Calculations on Cd3 Hg2 Se2 Te8 Zn5 (Pm) with r2SCAN meta-GGA (remark: doubtful: it includes the strain energy of another functional's geometry) yield an energy of mixing from Cd4HgSeTe4 and Zn4HgSeTe4 in the R3m structure of 4.053 meV/atom.
With DFT (PBEsol), we obtain for Cd5 Hg2 Se2 Te8 Zn3 (Pm) an energy of mixing from Cd4HgSeTe4 and Zn4HgSeTe4 in the R3m structure of 9.994 meV/atom.